compound & case & functional & ionization potential [eV] \\
\hline
PtTe$_{2}$ & 2D sheet & PBE & 4.77 \\